DFT results

crystal; symmetry; method; result
CaMnS2; C2/c; r2SCAN+rVV10; "max. atomic moment 4.33 Bohr magnetons; net magnetization 0.00 T; energy of the lowest non-ferromagnetic order relative to the ferromagnetic state -51.2 meV per magnetic atom"
BaZr(BO3)2 (barium zirconium borate); R-3, No. 148; r2SCAN+rVV10; "shear elastic modulus 42 GPa; E 112 GPa"